At the rev-vdW-DF2 level, PtF2 adsorbed on Pt(111) (remark: this method missed its lab check) shows an adsorption energy (negative if bound) of -2.78 eV and a formation energy (against Pt(s), HF(g) and H2(g)) of 1.80 eV.
According to r2SCAN+rVV10//rev-vdW-DF2, SiH$_3$N(CH$_3$)$_2$ on Ni/Si-terminated NiSi(111) with 1.3 iPr-amd nm⁻² preadsorbed (1.54 nm² cell, iPr-amd: N,N'-diisopropylacetamidinate) (remark: the same calculation in rev-vdW-DF2 missed its lab check on clean surfaces; an adsorbed state may be short-lived) has an adsorption energy (negative if bound) of -0.83 eV.
At the r2SCAN+rVV10 level, MoO$_2$Cl$_2$ on a GaAs(110) slab terminated by one OH per top Ga atom and one H per top As atom (molecular adsorption, coverage 0.74 nm⁻²) (remark: not checked against measurements; the surface is metastable, as it has a lower form; at best metastable, as a reacted form is lower in r2SCAN+rVV10) shows an adsorption energy (negative if bound) of -1.29 eV.
At the r2SCAN+rVV10//rev-vdW-DF2 level, N$_2$O adsorbed on the (0001) surface of Ru precovered with 1.9 chd per nm² (1.59 nm² cell, chd: 1,3-cyclohexadiene) (remark: the same calculation in rev-vdW-DF2 missed its lab check on clean surfaces) shows an adsorption energy (negative if bound) of -1.83 eV.
According to vdW-DF2, HNMe2-adsorbed clean Au(111) slab (molecular adsorption, coverage 0.86 nm⁻²) (remark: the same calculation in r2SCAN+rVV10 missed its lab check; the real surface's reconstruction is left out) has an adsorption energy (negative if bound) of -0.73 eV.
At the rev-vdW-DF2 level, (CH$_3$)$_3$CNH$_2$ on (111)-oriented iridium with a preadsorbed MeCp density of 1.9 × 10¹⁴ cm⁻² (in-plane cell area 1.61 nm²) (remark: this method missed its lab check on clean surfaces) shows an adsorption energy (negative if bound) of -1.29 eV.
According to r2SCAN+rVV10//rev-vdW-DF2, MoOF$_4$ adsorbed on the Mo(110) surface precovered with 10.7 × 10^14 O atoms/cm² (in-plane cell area 1.12 nm²) (remark: the same calculation in rev-vdW-DF2 missed its lab check on clean surfaces; the layer rearranges into a higher form than its reference, and a lower one may exist; an adsorbed state may be short-lived; the layer has a lower arrangement that the search missed) has an adsorption energy (negative if bound) of -2.13 eV.
At the rev-vdW-DF2 level, SiH2Cl2 adsorbed on Co/Si-terminated CoSi(100) precovered with 2.6 acac per nm² (1.56 nm² cell, acac: acetylacetonate) (remark: this method missed its lab check on clean surfaces; it may split as it lands) shows an adsorption energy (negative if bound) of -0.52 eV.
According to optB88-vdW//rev-vdW-DF2, AlH3(N(CH3)3) adsorbed on Al-terminated RuAl(100) precovered with 1.9 dmbd per nm² (1.61 nm² cell, dmbd: 2,3-dimethylbutadiene) (remark: the same calculation in rev-vdW-DF2 missed its lab check on clean surfaces) has an adsorption energy (negative if bound) of -2.12 eV.
At the rev-vdW-DF2 level, AlF$_3$ on Rh(100) (remark: this method missed its lab check) shows an adsorption energy (negative if bound) of -1.33 eV and a formation energy (against Al(s), HF(g) and H2(g)) of -5.05 eV.
At the ωB97M-V//r2SCAN+rVV10 level, RuO$_4$(ads) on bare monoclinic-phase HfO$_2$(001) (molecular adsorption, coverage 0.95 nm⁻²) (remark: not checked against measurements; the surface is metastable, as it has a lower form; a bond of the surface opens) shows an adsorption energy (negative if bound) of -4.13 eV.
According to rev-vdW-DF2, the CH$_2$CHCCH adsorbate on a Si/Ti-terminated (131) slab of C54-type TiSi$_2$ (bulk axes a < b < c) (remark: this method missed its lab check) has an adsorption energy (negative if bound) of -3.55 eV and a formation energy (against CH4(g) and H2(g)) of 3.36 eV.
According to rev-vdW-DF2, SiCl$_4$ adsorbed on F-precovered (14.8 nm⁻²) Si-terminated Mo$_3$Si(110) (in-plane cell area 1.35 nm²) (remark: this method missed its lab check on clean surfaces; the surface itself rearranges; the layer has a lower arrangement that the search missed; may include a further rebuilding of the surface) has an adsorption energy (negative if bound) of -0.35 eV and a change in adsorption energy from the clean surface (positive if weaker) of 0.08 eV.
At the HSE06-D3//r2SCAN+rVV10 level, CH4 adsorbed on bare GaSb(110) (coverage 0.63 per nm², intact) (remark: the same calculation in r2SCAN+rVV10 missed its lab check) shows an adsorption energy (negative if bound) of -0.23 eV.
At the RPBE-D3//r2SCAN+rVV10 level, InMe3 adsorbed on fluorinated rutile GeO2(110), with 5.6 terminal F and 5.6 bridging F per nm² (molecular adsorption, coverage 0.93 nm⁻²) (remark: not checked against measurements; partly dissociated, with a bond stretched by over 18%; the gap nearly closes, so it's sensitive to the cell and method; depends on the slab's thickness; at best metastable, as a reacted form is lower in r2SCAN+rVV10) shows an adsorption energy (negative if bound) of -0.88 eV.
At the RPBE-D3//r2SCAN+rVV10 level, RuCp2 adsorbed on hydroxylated monoclinic ZrO2(001), with 7.5 bridging OH per nm² (molecular adsorption, coverage 0.93 nm⁻²) (remark: not checked against measurements) shows an adsorption energy (negative if bound) of -0.73 eV.